Computed values

B2 LiMg by G0W0 from r2SCAN -> inelastic lifetime τ of 2 eV electrons in the G0W0 approximation 6.2 fs, G0W0 electron inelastic mean free path at 2 eV 5.4 nm, G0W0 electron inelastic mean free path at 5 eV 1.7 nm, G0W0 hole lifetime at 2 eV 3.2 fs, hole IMFP at 2 eV (G0W0) 2.7 nm
TiW5(100) surface (Cmmm, #65) by r2SCAN meta-GGA -> surface energy σ 3.28 J m⁻²
AgCd2GaSe2S2 (Cm, #8), temperature: 600, carriers: electrons, doping: 19 by phonons at Γ and the response to a field (r2SCAN+rVV10) -> ε_static as supplied to AMSET 10.8, effective polar-mode energy Epo 25 meV
Sr3P2O2S6 (P-3m1, #164) by r2SCAN, without spin-orbit coupling, over all directions -> electron effective mass 0.55 m_0
SrTcO3 (Pnma) by r2SCAN meta-GGA -> net magnetization 0.00 μB/atom
NaCaBeSi2O6F (P2_12_12_1, #19) by DD-RSH-CAM -> calculated DD-RSH-CAM direct–fundamental gap difference Eg,dir − Eg 0.08 eV
L12 MgAg3(110) surface by r2SCAN meta-GGA -> surface energy σ 1.09 J m⁻²
Zr2MnFe3 (R-3m, #166) by r2SCAN meta-GGA -> rigidity modulus 82 GPa, elastic modulus 205 GPa
Na3HfNbSi3O12 (Cc, #9) by HSE06, of the electrons alone, at long wavelengths -> double refraction 0.019, n 1.709
CaC6 (P6_3/mmc, #194) by time-dependent r2SCAN -> main EELS peak energy (TDDFT) 23.1 eV
ScPtAl (P63/mmc), (10-12) surface by r2SCAN meta-GGA -> surface energy σ 1.43 J m⁻²
La6WO12 (R-3) by r2SCAN meta-GGA -> lattice thermal conductivity along the a axis at 300 K from the Boltzmann transport equation with r2SCAN 3.26 W/(m·K), κL along b at 300 K (r2SCAN, phonon BTE) 3.26 W/(m·K), lattice contribution to the c-axis thermal conductivity at 300 K from Boltzmann transport theory at the r2SCAN level 4.32 W/(m·K), MFP below which phonons contribute 50% of κ_lat at 300 K (r²SCAN, BTE) 31.5 nm, isotopically pure average lattice thermal conductivity at 300 K (r2SCAN, BTE) 3.62 W/(m·K), relative weight of four-phonon processes in the scattering of heat-conducting phonons at 300 K (r2SCAN Boltzmann transport) 4.6 %
NiPdGe2 (P21/m) by r2SCAN meta-GGA -> bulk modulus 144 GPa
HfMoGe (Pnma) by r2SCAN meta-GGA -> width of the photon-energy range with indefinite permittivity 0.00 eV, chroma C* 2, CIELAB L* 77, a* -2, CIELAB b* 2, lowest principal plasma energy 2.81 eV
half-Heusler TiPdSn (F-43m, #216) by r2SCAN meta-GGA -> net magnetization 0.00 μB/atom
LaCoN3 (P21/c) by HSE06 hybrid DFT -> calculated minimum vertical gap between the valence and conduction bands 0.96 eV
Mn3Co4Al (I4/mmm, #139) by r2SCAN meta-GGA -> net magnetization 1.50 μB/atom
Gd3AlO (Pm-3m, #221) by r2SCAN meta-GGA -> ΔEf -1.43 eV/atom
MnInBr3 (Pnma, #62) by r2SCAN+U+rVV10 -> rigidity modulus 12 GPa, elastic modulus 30 GPa
stillwellite-type BaBPO5 by r2SCAN meta-GGA -> κL along the highest-κ direction at 300 K (r2SCAN, BTE) 4.69 W/(m·K)
CuZnW2O8 (P1, #1) by r2SCAN+U with independent particles and r2SCAN+U's gap -> IPA optical dielectric constant 5.96, abs. coeff. (589 nm) 1.52 per μm
BaAgIn6 (P4/mmm, #123) by r2SCAN meta-GGA -> mass density 6.98 g/cm³, E_hull (compound itself excluded from the hull) -7 meV per atom, cohesive energy 2.76 eV/atom, electronic DOS g(EF) 0.26 per eV per atom
MnFeGa2 (P4/mmm) by r2SCAN+rVV10 -> mass density 7.83 g/cm³, E_hull (compound itself excluded from the hull) -8 meV per atom, cohesive energy 3.82 eV/atom, electronic DOS g(EF) 0.43 per eV per atom
AuGeAs (C2, #5), temperature: 300, grain: 20, mass of: Au, mass: 74.0 by Boltzmann equation in r2SCAN+rVV10, with Au's mass set to 74 -> average lattice thermal conductivity at 300 K (BTE, r2SCAN) with the atomic mass of one element changed 23.04 W/(m·K), lattice thermal conductivity along the most conductive direction at 300 K (BTE, r2SCAN, atomic mass of one element changed) 29.66 W/(m·K), minimum over directions of the lattice thermal conductivity κl at 300 K from r2SCAN Boltzmann transport with mass substitution on one element 11.90 W/(m·K), κL,max/κL,min at 300 K (r²SCAN, BTE, mass of one element modified) 2.49, κ_lat (avg., isotopically pure, 300 K, r2SCAN-BTE, mass of one element modified) 23.56 W/(m·K), average frequency-normalised phonon broadening at 300 K from Boltzmann transport in r2SCAN with a modified mass for one element 0.43 %